At the ωB97M-V/SMD//B3LYP-D4 with no outer waters level, the [TiO(H₃PO₄)(H₂O)₄]2+ cation in aqueous media (distorted octahedral, singlet, ligand bound by 1 phosphoryl O, protonated at phosphoryl O ×3; ligand, in any protonation state: phosphate) shows a Wiberg bond order from Ti to the ligand's phosphoryl O of 0.49, a Wiberg bond order from Ti to oxo of 2.12, a lowest Wiberg bond order from Ti to water of 0.10 and a highest Wiberg bond order from Ti to water of 0.39.